DFT results

CuNa2F4 (P21/c), +2.4% biaxial strain in the (010) plane, other dimensions held by DFT (PBEsol) → largest on-site spin moment 0.701 μ_B, mean in-plane stress σ∥ (positive = tensile) 2.388 GPa